Q: What does r2SCAN+rVV10 give for F-43m CdS(110) on F-43m CdSe(110), fit 2?
A: The work of separation is 0.40 J/m^2, the d_min across the interface is 2.56 Å and the interfacial dipole is -0.05 eV.

Task: estimate the r2SCAN+rVV10 result for Fm-3m TiN(100) on F-43m GaP(110) (remark: this method failed a lab check: work of separation).
Answer: work of separation 0.90 J/m^2